Ta3Al (Cmcm) was studied in r2SCAN, where its E_form equals -0.2 eV atom⁻¹. When Ta3Al (phase not stated) is measured, the formation enthalpy is -0.0964 eV/atom (298 K, Knudsen effusion mass spectrometry).
CuIn8As7S32 (I-4, No. 82) was studied in r2SCAN+rVV10, where its E_form equals -0.2 eV atom⁻¹.
Within r2SCANh, InGa28Al3O48 (P1, No. 1) is found to have an E_form of -2.2 eV atom⁻¹.
Within r2SCAN, ZrIrAl (Amm2, No. 38) is found to have an E_form of -0.9 eV atom⁻¹.
Within r2SCAN+rVV10, Sc2Ti2O7 (Fd-3m, No. 227) is found to have an E_form of -3.6 eV atom⁻¹.
Within r2SCAN+rVV10, SrAg2Bi2 (P4/nmm, No. 129) is found to have an E_form of -0.4 eV atom⁻¹.
Within r2SCAN+rVV10, lithium hexafluoroantimonate(V) (R-3, No. 148) is found to have an E_form of -2.8 eV atom⁻¹.
Within r2SCANh, Hf8Si(CN2)3N10 (P-3m1) is found to have an E_form of -1.2 eV atom⁻¹.
Rh2MnGa (Fm-3m, No. 225) was studied in r2SCAN, where its E_form equals -0.7 eV atom⁻¹.
Sr3CaO4 (Pm-3m, No. 221) was studied in r2SCAN0, where its E_form equals -3.0 eV atom⁻¹.
Ti3AuO (Pm-3m, No. 221) was studied in r2SCAN, where its E_form equals -1.4 eV atom⁻¹.
Within r2SCAN+rVV10, Zn2Sn2AsP3 (C2, No. 5) is found to have an E_form of -0.3 eV atom⁻¹.